C, sheet by PBE => average in-plane Young's modulus Y_2D 343.9 N/m
GeSb2Te4, sheet by r²SCAN => average in-plane Young's modulus Y_2D 94.57 N/m
HfSeTe, two-dimensional (2D) nanosheet by PBE => average in-plane Young's modulus Y_2D 58.25 N/m
CaI₂ (calcium diiodide), two-dimensional (2D) nanosheet by r²SCAN+D3(BJ) => average in-plane Young's modulus Y_2D 19.67 N/m
SnSiCS, sheet by PBEsol => average in-plane Young's modulus Y_2D 64.56 N/m
SnBi2Te4, sheet by r²SCAN => average in-plane Young's modulus Y_2D 77.56 N/m
GaS, sheet by PET-OMat-S (machine-learned potential) => average in-plane Young's modulus Y_2D 74.89 N/m
WS₂ (tungsten(IV) sulfide), two-dimensional (2D) nanosheet by PBE+D3(BJ) => average in-plane Young's modulus Y_2D 145.9 N/m
WMoTe4, sheet by PBEsol => average in-plane Young's modulus Y_2D 92.35 N/m
WSe₂ (tungsten(IV) selenide), two-dimensional (2D) nanosheet by PBE => average in-plane Young's modulus Y_2D 115.5 N/m
TlGaSeTe, two-dimensional (2D) nanosheet by PBEsol (remark: doubtful: the smearing may have much effect on the result) => average in-plane Young's modulus Y_2D 37.86 N/m
WSSe, two-dimensional (2D) nanosheet by PET-OMAD-S (machine-learned potential) => average in-plane Young's modulus Y_2D 128.6 N/m
CdBr2, sheet by PET-OMat-S (machine-learned potential) => average in-plane Young's modulus Y_2D 21.55 N/m
CdO (cadmium monoxide), two-dimensional (2D) nanosheet by PBE => average in-plane Young's modulus Y_2D 79.51 N/m
MoSTe, two-dimensional (2D) nanosheet by rev-vdW-DF2 => average in-plane Young's modulus Y_2D 102.3 N/m
CaBr₂ (calcium dibromide), two-dimensional (2D) nanosheet by PBE => average in-plane Young's modulus Y_2D 20.38 N/m